Computed values

Q: What does RPBE give for the Sn2AsI (11-20) surface (space group R-3m, #166) (slab thickness = 8.5 Å)?
A: The electronic density of states near the Fermi level (within about 0.2 eV) is 0.127 states/eV per atom.

Q: What does HSE06@PBE give for a sheet of PbSe?
A: The valence band maximum below the vacuum level is 4.8 eV.

Q: What does r2SCANh give for Al2In2Sb3As (space group Cmm2, #35) (remark: doubtful: it includes the strain energy of another functional's geometry)?
A: The mixing enthalpy with respect to P-43m In4Sb3As and P-43m Al4Sb3As is 6.887 meV atom⁻¹.

Q: What does optB86b-vdW give for a two-dimensional structure of SnGeSb4Te8 (space group P2/m, #10) (1 ML)?
A: The computed band gap E_g is 0.6 eV.

Q: What does PBE+D3 give for Cs3RbH4 (space group Pm-3m, #221)?
A: The volume per atom is 31 Å^3/atom.

Q: What does DFT (PBE) give for a neutral O interstitial defect in Ti2Al5 (space group R-3m, #166) (28-atom cell, Ti-rich growth conditions) (remark: doubtful: it includes the strain energy of another functional's geometry)?
A: The defect formation energy is -5.2 eV.

Q: What does PET-MAD-S 1.6+D3(BJ) (machine-learned potential) give for Ti3F6Br4Cl2 (space group C2/m) (remark: doubtful: the cell and its end members may not have kept one structure)?
A: The mixing enthalpy with respect to Cmmm TiF2Cl2 and Cmmm TiF2Br2 is -1.580 meV atom⁻¹.

Q: What does DFT-LDA give for the ScVGe4 (1 1 0) surface (space group F222, #22) (slab thickness = 8.7 Å)?
A: The WF is 4.1 eV.

Q: What does DFT (PBE) give for a two-dimensional structure of SiSSe?
A: The lattice parameter a is 3.406 angstrom, the mean nearest-neighbour (NN) spacing is 2.388 angstrom, the thickness between the outermost atoms is 2.759 angstrom and the average bond length from Si to its 6 closest atoms is 2.403 angstrom.

Q: What does r2SCAN meta-GGA give for the Hg2SeTe (11-20) surface (space group P3m1, #156) (slab thickness = 6.6 Å)?
A: The valence band maximum below the vacuum level is 5.4 eV.

Q: What does DFT (PBE) give for a two-dimensional structure of InGa3Se4 (remark: doubtful)?
A: The CBM depth below vacuum is 4.2 eV.

Q: What does DFT (PBEsol) give for Mo substituting for Ta in Ta2O5 (space group Cmmm) (1 in 8)?
A: The computed max. energy gap near E_F is 1.571 eV and the computed electronic gap between occupied and empty levels is 0.275 eV.
Experiment gives undoped Ta2O5 (phase not stated) a band gap of 4.2 eV (300 K).

Task: estimate the SevenNet-l3i5 (machine-learned potential) result for a neutral vacancy on the Sc sublattice in ScTaO4 (space group Cmmm, #65) (pure-element reservoirs, 24-atom supercell).
Answer: defect formation energy 13.5 eV

Task: estimate the MS2 result for Cr3Si-type Mo3Al.
Answer: electronic density of states near the Fermi level (within about 0.4 eV) 0.441 states/eV per atom

Q: What does r2SCAN meta-GGA give for Ta at the Zr position (site 2 of 2) in HfZrH4 (space group Imma, #74) (1 of 4 replaced)?
A: The lattice parameter a is 6.420 angstrom, the cell length b is 10.11 angstrom, the unit-cell parameter c is 6.437 angstrom, the doped-site bond distance d_avg, averaged over the 8 nearest neighbours is 1.975 angstrom and the ΔV_atom/V_atom is -2.286 %.

Q: What does DFT (PBE) give for Al substituting for Si in TiSiC2 (space group R3m) (under -1% of biaxial strain in the (0001) plane (on the ordered crystal's own axes), 1 in 16) (remark: doubtful: it includes the strain energy of another functional's geometry)?
A: The substitutional energy is 1.4 eV.